Rb4ZrSe4 (P-43m, cubic) by PBE (remark: doubtful) => hole effective mass (harmonic mean over directions) 5.113 m0
LiNbO3 (C2/m, monoclinic), (010) in-plane biaxial strain of -2.25%, no out-of-plane cell relaxation by PBE => hole effective mass (harmonic mean over directions) 1.462 m0, total energy per atom referenced to zero strain 5.699 meV atom⁻¹, direction-averaged in-plane stress σ_ip (positive for tension) -3.175 GPa
Pb2HfZrO6 (R3m, rhombohedral), uniaxial strain ∥ [11-20]: -0.5% by PBEsol (remark: doubtful) => hole effective mass (harmonic mean over directions) 0.832 m0
ordered Mo0.75W0.25S2 (Pmm2, orthorhombic) by vdW-DF-C09 => hole effective mass (harmonic mean over directions) 0.688 m0, Hill-averaged shear modulus G_H 49.61 GPa, Young's modulus (Voigt–Reuss–Hill average) 119.0 GPa, ν_H 0.199